DFT results

* trigonal Y3Rh2AgIn3 (P31m), Rh_Y^{×}, 27-site supercell, all Δμ = 0 relative to the elemental phases: DFT-r2SCAN formation energy E_f 2.3 eV
* tetragonal WCo3Al2(1 1 0) surface (P4/mmm), 7.7 Å thin film: EAM (force field) surface energy γ 1.8 J/m2
* GeSi5 (Pmm2), Ga substituting for Si (site 1 of 7), 1 in 40: DFT-HSE06 calculated max. energy gap near EF 0.866 eV, calculated E_gap (HOMO-LUMO) 0.000 eV
* In3AlAs3Sb (Pmm2), S substituting for Sb, 1 in 4: PET-OMAD-S (machine-learned potential) ΔE_sub -1.0 eV